A15 Ta3Au (Pm-3n), Co substituting for Au, 1 in 8 by HSE06 -> DOS near E_F (about ±0.4 eV) 0.864 states/eV per atom
LaRhAl11 (P-1, #2), V_Al× defect (next to 9 Al, 2 La and 1 Rh), 26-atom cell by GGA-PBEsol -> DOS near E_F (about ±0.4 eV) 0.417 states/eV per atom
Ta2Si (Pnma, #62) by MS-PBEl -> DOS near E_F (about ±0.4 eV) 0.357 states/eV per atom
Pt2BiSb (P-6m2), neutral Bi vacancy, 32-atom cell by HSE06 -> DOS near E_F (about ±0.4 eV) 0.435 states/eV per atom
CoPtO3 (Cmmm, #65) by LDA+SOC -> DOS near E_F (about ±0.4 eV) 0.657 states/eV per atom, maximum spin magnetic moment on a single atom 2.435 Bohr magnetons, maximum on-site orbital magnetic moment (absolute value) 0.253 Bohr magnetons
SrAg2Al5 (Immm, #71), Au_Ag defect, 1 in 8 by HSE06 -> DOS near E_F (about ±0.4 eV) 0.254 states/eV per atom
CoCu2Al2 (I4/mmm, #139) by LDA -> DOS near E_F (about ±0.4 eV) 0.808 states/eV per atom, spin polarization P close to the Fermi level -51.71 %, maximum spin magnetic moment on a single atom 1.362 Bohr magnetons
Rh3Pt (P63/mmc, #194) by r²SCAN -> DOS near E_F (about ±0.4 eV) 1.767 states/eV per atom
AgCu2I2Br2 (Cmm2, #35) by GGA-PBEsol -> DOS near E_F (about ±0.4 eV) 0.767 states/eV per atom
TiCo2Ni3Al4 (P4mm, #99) by AM05 -> DOS near E_F (about ±0.4 eV) 0.668 states/eV per atom
Ba6GaBi2 (P-62m) by GGA-PBEsol -> DOS near E_F (about ±0.4 eV) 1.049 states/eV per atom
IrCuAl2 (Cmme), Sb substituting for Ir, 1 in 8 by r²SCAN -> DOS near E_F (about ±0.4 eV) 0.276 states/eV per atom
Ti2PdNiSi4 (Pm), Zr substituting for Ti (7-fold site), 1 in 8 by HSE06 -> DOS near E_F (about ±0.4 eV) 0.296 states/eV per atom
Y3RhPd2Sn3 (P31m), Cd substituting for Sn, 1 in 9 by HSEsol -> DOS near E_F (about ±0.4 eV) 0.345 states/eV per atom
Nb8V2Mo (C2/m, #12) by GGA-PBEsol -> DOS near E_F (about ±0.4 eV) 1.279 states/eV per atom
MnFe2Si (Fm-3m, #225) by HSE06 -> DOS near E_F (about ±0.4 eV) 0.703 states/eV per atom, spin polarization P close to the Fermi level -62.70 %, maximum spin magnetic moment on a single atom 3.410 Bohr magnetons
Mg2Hf3ZrIn2 (Fmmm, #69) by GGA-PBEsol -> DOS near E_F (about ±0.4 eV) 0.812 states/eV per atom, Hill shear modulus 44.59 GPa, E_VRH 115.1 GPa, mixing energy relative to MgZr2In and MgHf2In in the P4/mmm structure -1.310 meV/atom, isotropic Poisson ratio (VRH) 0.291, polycrystalline P-wave velocity 4.091 km/s
Ge4Si5C3 (P3m1, #156) by LDA -> DOS near E_F (about ±0.4 eV) 0.171 states/eV per atom
Ca2CuGa3Al4 (P-4m2, #115) by LDA -> DOS near E_F (about ±0.4 eV) 0.279 states/eV per atom
CaMgSn6 (P4/mmm, #123) by GGA-PBEsol -> DOS near E_F (about ±0.4 eV) 0.457 states/eV per atom
NbIrZn (P-62m, #189), Mg_Zn defect, 1 in 9 by HSE06 -> DOS near E_F (about ±0.4 eV) 0.585 states/eV per atom
ZrNi4P2 (P42/mnm), neutral Ni vacancy, 28-atom cell by r2SCAN+rVV10 -> DOS near E_F (about ±0.4 eV) 0.682 states/eV per atom
fluorite-type PtIn2, Ga_In defect, 6.25% Ga by HSE06 -> DOS near E_F (about ±0.4 eV) 0.365 states/eV per atom
Hf5Pd3 (P4/mmm, #123) by GGA-PBEsol -> DOS near E_F (about ±0.4 eV) 0.782 states/eV per atom
Mg15Si (P-6m2), neutral Mg vacancy (site 3 of 5), 48-atom cell by OFR2 (remark: doubtful) -> DOS near E_F (about ±0.4 eV) 0.393 states/eV per atom
Ti4Ir7Si6 (Im-3m, #229) by r²SCAN -> DOS near E_F (about ±0.4 eV) 0.670 states/eV per atom
Y6AsP4Bi (C2/m) by HSE06 -> DOS near E_F (about ±0.4 eV) 0.080 states/eV per atom
Ca2MgZnBi4 (I-4m2), neutral O interstitial, 32-atom cell by GGA-PBEsol -> DOS near E_F (about ±0.4 eV) 0.252 states/eV per atom
EuFe2Si2 (I4/mmm) by GGA-PBEsol (remark: doubtful) -> DOS near E_F (about ±0.4 eV) 1.875 states/eV per atom, spin polarization P close to the Fermi level 68.10 %, maximum spin magnetic moment on a single atom 6.593 Bohr magnetons
YMn4Al8 (I4/mmm) by r2SCAN+rVV10 -> DOS near E_F (about ±0.4 eV) 0.576 states/eV per atom
LiSr4Fe3O12 (Im-3m, #229), V_Sr× defect, 40-atom cell by GGA-PBEsol -> DOS near E_F (about ±0.4 eV) 0.533 states/eV per atom, total magnetic moment per cell 20.69 Bohr magnetons, maximum spin magnetic moment on a single atom 2.200 Bohr magnetons
La2Pt5Zn5 (Pmmm), neutral La vacancy (next to 6 Pt and 12 Zn), 24-atom cell by HISS -> DOS near E_F (about ±0.4 eV) 0.316 states/eV per atom